Computed values

1. one Se atom on free-standing monolayer h-BN with a Stone-Wales defect, the relaxed defect's two sides differ, and one is called the upper, where it lands from above: HSE06-D3(BJ) on r²SCAN+rVV10 geometries (remark: bonds of the sheet break open; the atom heals the defect) calculated Γ-point energy gap Eg in a supercell with 72 sheet atoms 3.94 eV